First-principles data

Measurements on SrHfO3 (cubic perovskite, Pm-3m) at ambient pressure find a band gap of 6.1 eV. B3LYP predicts that SrHfO3 (space group R3m) (under 10 GPa) has a computed band-gap energy of 5.78 eV.
MACE-MPA-0 (machine-learned potential) gives MnFe2Ni9 (space group P4/mmm) a modulus of rigidity (Hill average) of 101.4 GPa, a Hill Young's modulus EH of 260.6 GPa, a C11 of 294.6 GPa, a C12 of 154.2 GPa, a C13 of 155.6 GPa and a C33 of 293.0 GPa.